First-principles data

crystal; system; functional; remark; result
a-Si3N4 slab terminated by NH2 (4.3 nm⁻²) and NH (4.3 nm⁻²); "RuO4 adsorbed on a full inhibitor layer of 2,2,6,6-tetramethyl-3,5-heptanedione (enol) (bound by Hthd + NH2* → C11H19O2* + NH3; 1.7 per nm²), A = 1.16 nm² per cell"; transition-state theory on rev-vdW-DF2//r2SCAN+rVV10; "not checked against measurements; its electronic state is in doubt; one patch of a glass that a learned potential made; the slab has a lower form; with estimated vibrations"; "activation energy of non-dissociative desorption at 250 °C (Arrhenius) 0.38 eV; log10[k_des,mol (s⁻¹)] at 150 °C 10.8; log10[k_des,mol (s⁻¹)] at 250 °C 11.7; log10[k_des,mol (s⁻¹)] at 350 °C 12.3"
amorphous InGaZnO4 with 6.9 OH/nm²; Mo(CO)6 adsorbed, A = 1.16 nm² per cell; transition-state theory on rev-vdW-DF2//r2SCAN+rVV10; "not checked against measurements; one patch of a glass that a learned potential made; the slab has a lower form"; "activation energy of non-dissociative desorption at 250 °C (Arrhenius) 0.51 eV; log10[k_des,mol (s⁻¹)] at 150 °C 10.9; log10[k_des,mol (s⁻¹)] at 250 °C 12.1; log10[k_des,mol (s⁻¹)] at 350 °C 12.9"
amorphous TiO2 with 4.1 OH/nm²; 3-hexyne adsorbed, A = 1.46 nm² per cell; transition-state theory on ωB97M-V//r2SCAN+rVV10; "not checked against measurements; one patch of a glass that a learned potential made"; "activation energy of non-dissociative desorption at 250 °C (Arrhenius) 0.86 eV; log10[k_des,mol (s⁻¹)] at 150 °C 6.7; log10[k_des,mol (s⁻¹)] at 250 °C 8.7; log10[k_des,mol (s⁻¹)] at 350 °C 10.0; log10[k_des,mol (s⁻¹)] at 450 °C 10.9"
bare iridium(111); RuO4 adsorbed, A = 1.02 nm² per cell; transition-state theory on rev-vdW-DF2//r2SCAN+rVV10; "this method missed its lab check on desorption; a lower, reacted state exists"; "activation energy of non-dissociative desorption at 250 °C (Arrhenius) 2.73 eV; log10[k_des,mol (s⁻¹)] at 150 °C -15.1; log10[k_des,mol (s⁻¹)] at 250 °C -8.9; log10[k_des,mol (s⁻¹)] at 350 °C -4.7; log10[k_des,mol (s⁻¹)] at 450 °C -1.6"
dried a-SiO2 with strained, exposed Si sites and 1.4 free OH/nm²; SiCl4 adsorbed, A = 1.45 nm² per cell; transition-state theory on HSE06-D3(BJ)//r2SCAN+rVV10; "not checked against measurements; one patch of a glass that a learned potential made; the slab has a lower form"; "activation energy of non-dissociative desorption at 250 °C (Arrhenius) 0.60 eV; log10[k_des,mol (s⁻¹)] at 150 °C 8.7; log10[k_des,mol (s⁻¹)] at 250 °C 10.1; log10[k_des,mol (s⁻¹)] at 350 °C 11.0; log10[k_des,mol (s⁻¹)] at 450 °C 11.7"
amorphous HfO2 with 6.7 OH per nm²; "(cyclopentadienyl)tris(dimethylamido)hafnium adsorbed on a full inhibitor layer of aniline (bound by aniline + OH* → C6H6N* + H2O; 4.2 per nm²), less one molecule per cell,, 1.19 nm² cell"; transition-state theory on HSE06-D3(BJ)//r2SCAN+rVV10; "not checked against measurements; one patch of a glass that a learned potential made; with estimated vibrations"; "activation energy of non-dissociative desorption at 250 °C (Arrhenius) 0.79 eV; log10[k_des,mol (s⁻¹)] at 150 °C 9.7; log10[k_des,mol (s⁻¹)] at 250 °C 11.5; log10[k_des,mol (s⁻¹)] at 350 °C 12.7"
AlN(0001) with every outermost Al atom capped, 75% by NH2 and 25% by NH3; trichloro(cyclopentadienyl)hafnium adsorbed, A = 1.00 nm² per cell; transition-state theory on optB88-vdW//r2SCAN+rVV10; "not checked against measurements; the polar slab has an unscreened field"; "activation energy of non-dissociative desorption at 250 °C (Arrhenius) 0.65 eV; log10[k_des,mol (s⁻¹)] at 150 °C 9.7; log10[k_des,mol (s⁻¹)] at 250 °C 11.2; log10[k_des,mol (s⁻¹)] at 350 °C 12.2; log10[k_des,mol (s⁻¹)] at 450 °C 12.9"
bare tungsten(110); FC6H4NH2 adsorbed, A = 1.13 nm² per cell; transition-state theory on optB88-vdW//r2SCAN+rVV10; not checked against measurements; "activation energy of non-dissociative desorption at 250 °C (Arrhenius) 2.79 eV; log10[k_des,mol (s⁻¹)] at 150 °C -13.7; log10[k_des,mol (s⁻¹)] at 250 °C -7.3; log10[k_des,mol (s⁻¹)] at 350 °C -3.0; log10[k_des,mol (s⁻¹)] at 450 °C 0.1"